Zn$_{2}$BaSb$_{2}$ (P$\bar{3}$m1), (11$\bar{2}$0) surface plane, 4.5 Å film / r2SCAN+D3(BJ)-ATM / surface energy γ 0.49 J/m²
AlScY$_{2}$O$_{6}$ (R$\bar{3}$), (11$\bar{2}$0) surface plane, 8.2 Å film / PBEsol / surface energy γ 1.23 J/m²
Al$_{9}$NbTi$_{2}$ (Immm), (001) surface plane, 11.5 Å film / r2SCAN+rVV10+SOC (remark: doubtful: it includes the strain energy of another functional's geometry) / surface energy γ 2.15 J/m²
In$_{2}$NAs (Pmc2$_{1}$), (110) surface plane, 6.7 Å film / r2SCAN+SOC (remark: doubtful: it includes the strain energy of another functional's geometry) / surface energy γ 0.57 J/m²
Y4Ag (I4/mmm), (101) surface, 10.4 Å film / PBEsol / surface energy γ 1.23 J/m²
PdBaTe (I4$_{1}$md), (110) surface plane, 11.4 Å film / BEEF-vdW (remark: doubtful: it includes the strain energy of another functional's geometry) / surface energy γ 0.51 J/m²
K2PtSb2 (Cmcm), (010) surface, 14.5 Å film / r2SCAN+D3(BJ)-ATM / surface energy γ 0.28 J/m²
W$_{5}$Ta$_{4}$ (P$\bar{3}$m1), (10$\bar{1}$0) surface plane, 11.7 Å film / PBEsol / surface energy γ 3.61 J/m²